With rSCAN, we obtain for tetragonal intermetallic Ni2AuCu3 in P4/mmm (remark: doubtful: it includes the strain energy of another functional's geometry) a ΔE_f of 0.05 eV atom⁻¹.
With DFT-r2SCAN, we obtain for rhombohedral lead tungsten fluoride PbWF6 in R-3 a ΔE_f of -2.43 eV atom⁻¹.
With BEEF-vdW, we obtain for tetragonal intermetallic Cd4Co in I4/m a ΔE_f of 0.17 eV atom⁻¹.
With PET-OMat-S (machine-learned potential), we obtain for tetragonal intermetallic Ti2TaSn in P4/mmm a ΔE_f of -0.26 eV atom⁻¹.
Calculations on orthorhombic Ag2MgGeS2Te2 in Fmm2 with PBEsol+D3(BJ) (remark: doubtful: it includes the strain energy of another functional's geometry) yield a ΔE_f of -0.30 eV atom⁻¹.
With optPBE-vdW, we obtain for monoclinic Pb2CdO2ICl in Cm a ΔE_f of -1.28 eV atom⁻¹.
With MACE-MPA-0 (machine-learned potential), we obtain for tetragonal aluminum nitride AlN in P42/mnm a ΔE_f of -1.42 eV atom⁻¹. Measurements on AlN (wurtzite, P63mc) find a formation enthalpy of -318.4 kJ/mol (300 K).
Calculations on orthorhombic tantalum palladium silicide Ta2PdSi2 in Immm with DFT-r2SCAN yield a ΔE_f of -0.59 eV atom⁻¹.
With DFT-HSE06, we obtain for monoclinic strontium titanium fluoride SrTiF5 in C2/c a ΔE_f of -3.87 eV atom⁻¹.
Calculations on monoclinic ordered GeS0.5Te1.5 in Cm with BEEF-vdW yield a ΔE_f of -0.08 eV atom⁻¹.
With DFT-PBEsol, we obtain for barium monoferrite (BaFe2S4) a ΔE_f of -1.01 eV atom⁻¹.
Calculations on trigonal Al6PAs2Sb3 in P3m1 with PET-OMat-S (machine-learned potential) yield a ΔE_f of -0.28 eV atom⁻¹.